one-shot HSE06 on r²SCAN+rVV10 orbitals and geometries gives a substrate-free Hf₀.₅Zr₀.₅O₂ film 8 cation layers thick, cut parallel to the (1̄01) plane of the monoclinic P21/c crystal (ordering: alternating Hf/Zr planes, biaxial strain: -1.5%, adsorbates: none) (remark: not checked against measurements) an E_surf (mean of both faces, relative to the equally strained crystal) of 1.4 J m-2, an E − E_bulk(monoclinic P21/c, unstrained) of 377.7 meV per cation and a bulk energy difference ΔE (equally strained parent crystal minus unstrained monoclinic P21/c) of 12.2 meV per cation.
PBEsol on r²SCAN+rVV10 geometries gives an isolated slab with 8 metal-atom layers built from bulk non-polar Pbcn HfO₂ in the (100) orientation (indexed with a = 4.9 Å, b = 5.7 Å, c = 5.2 Å, no adsorbates) (remark: not checked against measurements) an E_surf (mean of both faces) of 1.9 J m-2, an E_rel (reference: bulk monoclinic P21/c) of 580.4 meV per cation, a parent-crystal ΔE vs. bulk monoclinic (P21/c) of 133.1 meV per cation and an abs. face-to-face vacuum-level offset of 0.00 eV.
r²SCAN on r²SCAN+rVV10 geometries gives a free-standing α-PbO₂-type (Pbcn) TiO₂(100) slab with 8 cation layers (indexed with a = 4.5 Å, b = 5.5 Å, c = 4.9 Å, no adsorbates) (remark: not checked against measurements) an E_surf (mean of both faces) of 1.5 J m-2 and an abs. face-to-face vacuum-level offset of 0.01 eV.
r²SCAN+rVV10 on rescaled PBEsol geometries predicts that the (223) surface of TiN (space group Fm-3m) (unreconstructed, vicinal to N-ended (111), second lowest-energy edge termination in PBEsol at midway chemical potentials, whose least coordinated atom is Ti with 3 neighbours, with 1.3 fewer N atoms per period than the crystal and its terraces would have) (remark: not checked against measurements; a single point with large forces left, so relaxing it would change the energy; run without spin, though a magnetic state lies lower) has an E_surf (chemical potentials midway between the pure elements' limits) of 3.4 J m-2.
LDA on r²SCAN+rVV10 geometries predicts that a free-standing (100) film of 8 cation layers cut from tetragonal (P42/nmc) ZrO2 (indexed on a 3.6 × 3.6 × 5.2 Å cell, with 5 H2O taken up on each face per 37 Å² cell) (remark: the same calculation in r2SCAN+rVV10 missed its lab check) has an E_surf (mean of both faces, relative to the crystal and free H2O at 0 K) of -1.5 J m-2.